Simulation summary

At the DFT (r2SCAN) level, substitutional gadolinium on the zirconium site in ordered Hf0.5Zr0.5O2 (No. 65) shows a QTAIM charge of the Gd atom with the defect in the +1 charge state of 2.21 e.